At the PBE level, cubic perovskite EuTiO3 (uniaxial strain ∥ [110]: +2%, transverse dimensions constant) (remark: doubtful) shows an electronic density of states near the Fermi level (within about 0.2 eV) of 0.799 states/eV per atom and a spin polarization near the Fermi level of 73.78 %.